intermetallic Ni$_3$In (space group I4/mmm, tetragonal) was studied in r2SCAN meta-GGA, where its states at the Fermi level equals 0.87 per eV per atom.